Calculated properties

DFT (r2SCAN) run on cubic MgCuAuIn in F-43m finished: electronic density of states at the Fermi level N(EF) = 0.23 per eV per atom
DFT (r2SCAN) run on Sr3Zn2Ga3 in Cmcm finished: formation enthalpy = -0.42 eV atom⁻¹